Calculated properties

When vacant O site near the junction of GeO2 with the (111) surface of Ge (within a-GeO2, 0.6 Å beyond interface 1, first shell of 2 Ge) is calculated with HSE06 hybrid DFT (remark: one site in one model; one charge is only metastable; this method missed its lab check), the vertical level above valence band of Ge (charge -1 to 0) is 0.65 eV, the relaxation energy after the vertical transition (charge -1 to 0) is 0.40 eV and the mass-weighted displacement ΔQ between the charge states (0/-1) is 7.5 amu^½ Å.